First-principles data

With PBEsol, we obtain for a neutral interstitial hydrogen atom in In5RhSc (P4/mmm) (relative to the pure elements, supercell of 28 atoms) an E_f of 0.41 eV. Calculations on a neutral arsenic-site vacancy (site 4 of 4) in In7N2PAs4 (Imm2) (relative to the pure elements, supercell of 28 atoms) with PBEsol yield an E_f of 1.64 eV. With HSE06, we obtain for a neutral nitrogen-site vacancy (site 6 of 6) in Al3Ga2ScN6 (P3m1) (relative to the pure elements, supercell of 36 atoms) (remark: doubtful: it includes the strain energy of another functional's geometry) an E_f of 4.78 eV. Calculations on a neutral Ir-on-Cr antisite in CrIr2Rh (P4/mmm) (32-atom cell, from the pure elements) with r2SCAN yield an E_f of 0.95 eV. Calculations on a neutral Li interstitial in Ga5Al2P7 (R3m) (42-atom cell, from the pure elements) with PET-OMat-S (machine-learned potential) yield an E_f of -0.12 eV. With r²SCAN+rVV10, we obtain for a neutral Ca vacancy in CaCoGa4 (P21/m) (24-atom cell, from the pure elements) (remark: doubtful: it includes the strain energy of another functional's geometry) an E_f of 3.12 eV. Calculations on a neutral Hf vacancy in HfZrV4 (F-43m) (24-atom cell, from the pure elements) with HSE06 (remark: doubtful: it includes the strain energy of another functional's geometry) yield an E_f of 1.80 eV. With HSE06, we obtain for a neutral copper-site vacancy (site 1 of 4) in Bi3Sn3Cu4Au2 (P3m1) (relative to the pure elements, supercell of 36 atoms) (remark: doubtful: it includes the strain energy of another functional's geometry) an E_f of 0.34 eV. Calculations on neutral interstitial gold in Al2Au3 (R-3m) (supercell of 35 atoms, under gold-rich conditions) with PBEsol yield an E_f of 1.64 eV. Calculations on a neutral interstitial hydrogen atom in RhBaO6I (P312) (relative to the pure elements, supercell of 27 atoms) with LDA yield an E_f of -1.06 eV. Calculations on a neutral gold-site vacancy (site 3 of 6) in Zn2Au10Sr (P-1) (relative to the pure elements, supercell of 26 atoms) with r2SCAN yield an E_f of 0.67 eV. With r²SCAN-L, we obtain for neutral interstitial lead in Sn4Pb2Se5Te (P3m1) (relative to the pure elements, supercell of 36 atoms) (remark: doubtful: it includes the strain energy of another functional's geometry) an E_f of 1.84 eV.